Computed values

compound & case & functional & remark & minimum energy thermochemically required for the reaction at 0 K [eV] \\
\hline
the gas-phase dissociative ionization e⁻ + GeBr2I → GeBr2⁺ + I + 2 e⁻ & - & PBE0-D3(BJ)//ωB97X-D3(BJ) & not checked against measurements & 10.58 \\
O⁺ fragment ion production via e⁻ + ZrOF → ZrF + O⁺ + 2e⁻ in the gas phase & - & B2GP-PLYP-D3(BJ)//ωB97X-D3(BJ) & not checked against measurements; a ground state's spin is unsure; spin-contaminated & 21.49 \\
I⁺ fragment ion production via e⁻ + CH₂I → CH₂ + I⁺ + 2e⁻ in the gas phase & - & B2GP-PLYP-D3(BJ)//ωB97X-D3(BJ) & not checked against measurements & 13.00 \\
gas-phase dissociative ionization e⁻ + CuCp(C2Me2) → CuCp + MeC≡CMe⁺ + 2 e⁻ & C2Me2: 2-butyne & B2GP-PLYP-D3(BJ)//ωB97X-D3(BJ) & not checked against measurements & 11.18 \\
gas-phase DEA pathway of SiH₃(SH) with SiH₃⁻ as the ionic fragment and SH as the neutral fragment & - & r2SCAN-D4//ωB97X-D3(BJ) & not checked against measurements & 2.29 \\
electron-induced heterolytic dissociation Ge(GeH₃)Cl₃ → GeCl₃⁻ + GeH₃⁺ in the gas phase & - & ωB97M-V//ωB97X-D3(BJ) & not checked against measurements & 6.84 \\
gas-phase dissociative electron attachment e⁻ + Nb(OEt) → Nb + OEt⁻ & - & B2GP-PLYP-D3(BJ)//ωB97X-D3(BJ) & not checked against measurements & 2.72 \\
dissociative electron ionisation of isolated Zn(O₂CH) (products: Zn⁺, O₂CH, 2 e⁻) & - & B2GP-PLYP-D3(BJ)//ωB97X-D3(BJ) & not checked against measurements & 11.59 \\
AlH + H⁻ channel of DEA to gaseous AlH₂ & - & B2GP-PLYP-D3(BJ)//ωB97X-D3(BJ) & not checked against measurements & 1.54 \\
gas-phase dissociative electron attachment e⁻ + GeH2(NMe2)2 → GeH(NMe2)2 + H⁻ & - & B2GP-PLYP-D3(BJ)//ωB97X-D3(BJ) & not checked against measurements & 2.84 \\
dissociative ionization of gaseous SbCl₃(PH₃) by electron impact to give SbCl₃ + PH₃⁺ + 2 e⁻ & - & B2GP-PLYP-D3(BJ)//ωB97X-D3(BJ) & not checked against measurements & 9.88 \\
gas-phase dissociative ionization e⁻ + SiMe2(OMe) → SiMe(OMe)⁺ + CH3 + 2 e⁻ & - & ωB97M-V//ωB97X-D3(BJ) & not checked against measurements & 10.00 \\
e + SbOCl₂ → O + SbCl₂+ + 2e (dissociative ionization, gas phase) & - & PBE0-D3(BJ)//ωB97X-D3(BJ) & not checked against measurements & 11.26 \\
gas-phase dissociative ionization e⁻ + SiEtCl → SiEt⁺ + Cl + 2 e⁻ & - & ωB97M-V//ωB97X-D3(BJ) & not checked against measurements & 11.22 \\
formation of the loosely bound complex SbCl₂(NH₃)⁻ and a free Cl atom by DEA to SbCl₃(NH₃) in the gas phase & - & PBE0-D3(BJ)//ωB97X-D3(BJ) & not checked against measurements; a ground state's spin is unsure & 1.71 \\
electron-impact ion-pair formation from gas-phase POBr₂ giving POBr⁺ and Br⁻ & - & r2SCAN-D4//ωB97X-D3(BJ) & not checked against measurements & 8.55 \\
gas-phase dissociative ionization e⁻ + TiCpF → TiCp + F⁺ + 2 e⁻ & - & PBE0-D3(BJ)//ωB97X-D3(BJ) & not checked against measurements; a ground state's spin is unsure & 24.03 \\
the gas-phase ion-pair formation e⁻ + Ni(MeCp)(allyl) → Ni(allyl)⁺ + MeCp⁻ + e⁻ & - & B2GP-PLYP-D3(BJ)//ωB97X-D3(BJ) & not checked against measurements & 8.94 \\
gas-phase dissociative ionization e⁻ + AlBr3(thf) → AlBr2(thf)⁺ + Br + 2 e⁻ & thf: tetrahydrofuran & r2SCAN-D4//ωB97X-D3(BJ) & not checked against measurements & 10.21 \\
gas-phase dissociative electron attachment e⁻ + Ge(OH)(acac) → Ge(acac)⁻ + OH & acac: acetylacetonato & PBE0-D3(BJ)//ωB97X-D3(BJ) & not checked against measurements; a ground state's spin is unsure & 3.55 \\
the gas-phase ion-pair formation e⁻ + BEtCl2 → BCl2⁻ + C2H5⁺ + e⁻ & - & ωB97M-V//ωB97X-D3(BJ) & not checked against measurements & 11.03 \\
gas-phase ion-pair formation e⁻ + Mo(NMe2)2 → Mo(NMe2)⁺ + NMe2⁻ + e⁻ & - & B2GP-PLYP-D3(BJ)//ωB97X-D3(BJ) & not checked against measurements & 9.00 \\
the gas-phase ion-pair formation e⁻ + SiCl3(O2CH) → SiCl2(O2CH)⁺ + Cl⁻ + e⁻ & - & CCSD(T)//ωB97X-D3(BJ) & not checked against measurements & 7.91 \\
negative-ion formation pathway Co(OH) + e⁻ → OH⁻ + Co in the gas phase & - & ωB97M-V//ωB97X-D3(BJ) & not checked against measurements; spin-contaminated & 2.05 \\